TiIrCoAl (space group #99) by DFT-LDA (remark: doubtful: it includes the strain energy of another functional's geometry) -> energy of formation -0.8 eV/atom
BaS2O (space group #41) by HSE06 hybrid DFT -> energy of formation -1.2 eV/atom
Sc2Te3 (space group Fddd) by r²SCAN+rVV10+SOC (remark: doubtful: it includes the strain energy of another functional's geometry) -> energy of formation -1.4 eV/atom
InSnSe3 (space group #162), freestanding sheet, 1 monolayer by rVV10 -> energy of formation -0.3 eV/atom
Ti3SiO8 (space group #156) by r2SCAN meta-GGA -> energy of formation -3.2 eV/atom
MoRhCo2 (space group #156) by SevenNet-l3i5 (machine-learned potential) -> energy of formation 0.1 eV/atom
Al4PAsSb2 (space group #38) by OFR2 -> energy of formation -0.4 eV/atom
Cs4Pb2Cl4IBr3 (space group Amm2) by LAK (remark: doubtful: it includes the strain energy of another functional's geometry) -> energy of formation -1.9 eV/atom
InGa3N2As2 (space group R3m) by r2SCAN meta-GGA -> energy of formation 0.0 eV/atom
Ni8SnAs2 (space group P-1) by HSE06 hybrid DFT (remark: doubtful: it includes the strain energy of another functional's geometry) -> energy of formation -0.2 eV/atom
V4MnIr5 (space group #123) by DFT (PBEsol) -> energy of formation -0.4 eV/atom
Cu4Sn3Pb5 (space group #215) by SOGGA -> energy of formation 0.1 eV/atom
PdAu5Cu4 (space group #65) by DFT (PBEsol) -> energy of formation -0.1 eV/atom
Pd5Ag2Cu2Sn3 (space group #44) by r2SCAN meta-GGA -> energy of formation -0.3 eV/atom
sigma-Ni2P2O7 (space group #14) by DFT-LDA (remark: not the ground state; doubtful: it includes the strain energy of another functional's geometry) -> energy of formation -1.8 eV/atom
PuBi (space group Fm-3m) by BEEF-vdW (remark: not the ground state; doubtful: it includes the strain energy of another functional's geometry) -> energy of formation -0.4 eV/atom; vs experimental value: formation enthalpy = -117 kJ/mol, or -0.60631 eV/atom (298 K)
post-perovskite MgGeO3 by r²SCAN+rVV10 (remark: doubtful: it includes the strain energy of another functional's geometry) -> energy of formation -2.3 eV/atom; vs experimental value: MgGeO3 (phase not stated): formation enthalpy = -1208.3 kJ/mol (298 K)
Cd3HgAs8 (space group C222) by HSE06 hybrid DFT (remark: doubtful: it includes the strain energy of another functional's geometry) -> energy of formation -0.1 eV/atom
Fe7InCN (space group F-43m) by SevenNet-l3i5 (machine-learned potential) -> energy of formation 0.0 eV/atom
RhPt4Pd7 (space group #164) by HSE06 hybrid DFT -> energy of formation 0.0 eV/atom
Cs2TaBr3ClI2 (space group #42) by MACE-MPA-0 (machine-learned potential) -> energy of formation -1.4 eV/atom
RuPdZnGa (space group #216) by HSE06 hybrid DFT (remark: doubtful: it includes the strain energy of another functional's geometry) -> energy of formation -0.5 eV/atom
CaHf2Ir2 (space group #139) by r2SCAN meta-GGA -> energy of formation -0.8 eV/atom
NbCuSn (space group #62) by optB88-vdW (remark: doubtful: it includes the strain energy of another functional's geometry) -> energy of formation 0.1 eV/atom
AgInSn (space group R3m) by r²SCAN+SOC (remark: doubtful: it includes the strain energy of another functional's geometry) -> energy of formation 0.1 eV/atom
La2CrFeB8 (space group #38) by DFT (PBEsol) -> energy of formation -0.5 eV/atom
Ta2NbW2Mo4 (space group C2/m) by vdW-DF-cx (remark: doubtful: it includes the strain energy of another functional's geometry) -> energy of formation -0.1 eV/atom
Ti2V3Fe (space group #166) by DFT-LDA (remark: doubtful: it includes the strain energy of another functional's geometry) -> energy of formation -0.2 eV/atom
HfZrIr2Sb2 (space group #111) by vdW-DF3-opt2 -> energy of formation -0.6 eV/atom
AgIn4Bi (space group #6) by DFT (PBEsol) -> energy of formation 0.0 eV/atom
W3Mo2S5Se5 (space group Cm), sheet, 1 layer by r²SCAN+D3(BJ)-ATM -> energy of formation -0.8 eV/atom
Zn2SiO4 (space group #121) by SCAN (remark: doubtful: it includes the strain energy of another functional's geometry) -> energy of formation -2.3 eV/atom; vs experimental value: Zn2SiO4 (R-3): formation enthalpy = -1636.7 kJ/mol (298 K)